DFT (r2SCAN) run on Sc4Hf3ZrFe16 in Cmm2, (310) surface finished: γ_surf = 2.44 J m⁻²
r²SCAN+rVV10 run on Nd3Cu3Sb4 in R3m finished: calculated density = 7.18 g cm⁻³, energy relative to competing phases = 124 meV atom⁻¹, density of states at the Fermi level = 0.12 per eV per atom